Formula & Symmetry & System & Functional & Remark & Result \\
\hline
molybdenum & Im-3m & midpoint of the 1/2[1-11](110) slip path, in a short simulation cell & r²SCAN & not checked against measurements & GSFE 1560 mJ/m² \\
gas-phase reaction Cu(hfac)2(PMe3) → Cu(hfac)2 + PMe3 & - & hfac: hexafluoroacetylacetonato & ωB97M-V//PBE0-D3(BJ) & this method missed its lab check & enthalpy of bond dissociation at 298 K 85.9 kJ mol⁻¹; Gibbs free energy change of the reaction at 298 K and 1 bar 42 kJ mol⁻¹; Gibbs free energy change of the reaction at 500 K and 1 bar 10 kJ mol⁻¹; Gibbs free energy change of the reaction at 700 K and 1 bar -22 kJ mol⁻¹ \\
amorphous mixed oxide of indium, gallium and zinc in the atomic proportions 1:1:2 & - & Ga atom (bonded to 4 O at 1.80 to 1.92 Å), pristine structure from quench run 1 & r2SCAN with semicore states & such values missed their lab check; a learned potential made the glass & ⁷¹Ga quadrupole coupling constant (C_Q) 19.3 MHz \\
monoclinic HfO2(010) between Pt(111) electrodes & - & Hf atom (bonded to 6 O at 2.04 to 2.36 Å and 1 Pt at 2.73 Å; 2.5 Å into the monoclinic HfO2(010) from the electrode's outer plane) in a stack & PBEsol ΔSCF on r2SCAN geometries & atoms' shifts narrowly missed their lab check; one small model of the interface; the shift's zero is unsure by a few tenths of an eV; the frozen core made Hf's shifts 21% too large in test molecules & hafnium 4f binding energy minus its average over the monoclinic HfO$_{2}$(010) region 3 to 5.5 Å away from the metal -0.30 eV; initial-state component of the Hf 4f binding-energy shift, referenced to the average peak position in m-HfO$_{2}$(010) between 3 and 5.5 Å from the metal 0.22 eV; final-state (screening) contribution to the Hf 4f binding energy shift with respect to the average in monoclinic HfO$_{2}$(010) at 3–5.5 Å from the metal -0.52 eV \\